(100) tetragonal NaBeP surface (space group P4/nmm, no. 129), 11.2 Å slab; N12-SX; electron affinity 1.78 eV
(010) monoclinic Mg2Cd3Se2Te3 surface (space group Cm, no. 8), 4.5 Å slab; HSE06 hybrid DFT; electron affinity 3.12 eV
(010) monoclinic CdSiPAs surface (space group Cc, no. 9), 8.1 Å slab; HSE06 hybrid DFT; calculated minimum vertical band gap 1.482 eV
cubic CrFe4Rh (space group F-43m, no. 216); BLYP (remark: doubtful); DOS within ~0.4 eV of EF 1.023 states/eV per atom; spin polarisation in the vicinity of the Fermi level -0.73 %; maximum local spin moment 2.951 Bohr magnetons
La3CrAl3Ge2 (space group P-62m); HSE06 hybrid DFT; DOS within ~0.2 eV of EF 0.260 states/eV per atom; spin polarisation in the vicinity of the Fermi level 2.57 %; maximum local spin moment 3.741 Bohr magnetons
orthorhombic sodium thioarsenate (space group Pmn21, no. 31); HSE06 hybrid DFT; calculated bandgap 3.52 eV
(001) tetragonal TaNi surface (space group P4/nmm, no. 129), 11.5 Å slab; HSE06 hybrid DFT; work function Φ 4.62 eV
MgTe (space group Pmmn); LAK (remark: doubtful: it includes the strain energy of another functional's geometry); enthalpy of formation -0.89 eV/atom; vs lab value: MgTe (wurtzite (B4), P63mc): formation enthalpy = -208 kJ/mol, or -1.08 eV/atom (298 K)
hexagonal Zr6BSb2 (space group P-62m, no. 189); r2SCAN meta-GGA; density ρ 7.166 g/cc; average distance from each atom to its closest neighbor 2.795 Å; a 7.567 Å; unit-cell edge length c 3.746 Å; Zr–neighbour distance averaged over the 2 closest atoms 2.773 Å
V3Cr5 (space group Cmmm), neutral Cr vacancy (site 1 of 3), 32-atom cell; HSE06 hybrid DFT; DOS within ~0.4 eV of EF 0.617 states/eV per atom
(11-20) rhombohedral Ca2LaBiO6 surface (space group R-3, no. 148), 12.0 Å slab; r2SCAN meta-GGA; calculated bandgap 2.09 eV
(010) monoclinic Hf2CuGe surface (space group P21/m, no. 11), 7.5 Å slab; HSE06 hybrid DFT; work function Φ 3.56 eV
(100) tetragonal PrCoGe3 surface (space group I4mm, no. 107), 4.2 Å slab; DFT (PBEsol) (remark: doubtful); DOS within ~0.2 eV of EF 1.807 states/eV per atom; spin polarisation in the vicinity of the Fermi level 66.99 %; maximum local spin moment 2.072 Bohr magnetons
tetragonal Hf5Zn (space group P4/mmm, no. 123); DFT (PBEsol); lowest q = 0 optical phonon frequency ν_opt (minus sign if imaginary) 57.11 1/cm
NiSb7Te6 (space group P1), middle pair; SOGGA (remark: doubtful); pair association energy (negative favors association) -0.488 eV
(100) tetragonal Cu8Ge surface (space group I4/mmm, no. 139), 15.3 Å slab; DFT-LDA; work function Φ 4.68 eV
CuC3NH4I, neutral hydrogen vacancy (site 4 of 4) in a sheet, calculated in a cell of 40 atoms; r2SCAN+rVV10; electron affinity 4.19 eV
TiCoAs (space group Pnma); DFT-LDA; DOS within ~0.4 eV of EF 0.588 states/eV per atom
BaTeI (space group C2/m), neutral I vacancy, 30-atom cell, from the pure elements; HSE06 hybrid DFT (remark: doubtful: it includes the strain energy of another functional's geometry); formation energy 2.82 eV
monoclinic Al2Te2ClBr (space group Cm, no. 8), neutral chlorine vacancy, calculated in a cell of 36 atoms; M05; calculated largest Eg near the Fermi energy 1.728 eV; calculated electronic gap between occupied and empty levels 1.728 eV; total magnetization of the cell 1 Bohr magnetons; maximum local spin moment 0.213 Bohr magnetons
tetragonal La2Rh4AuAs3 (space group P-4m2, no. 115), neutral rhodium vacancy (site 2 of 3), calculated in a cell of 30 atoms; DFT (PBEsol); DOS within ~0.4 eV of EF 0.581 states/eV per atom
B8 aluminum arsenide, substitutional boron impurity at the aluminum site, site fraction 1/18; DFT-LDA (remark: doubtful: it includes the strain energy of another functional's geometry); energy of substitution 2.75 eV
hexagonal VGaO3 (space group P63/mmc, no. 194); DFT (PBEsol) (remark: without LO-TO splitting); highest Γ-point phonon frequency 690 1/cm
monoclinic Ti8AlSb2 (space group C2/m, no. 12); r2SCAN meta-GGA (remark: doubtful: it includes the strain energy of another functional's geometry); enthalpy of formation -0.34 eV/atom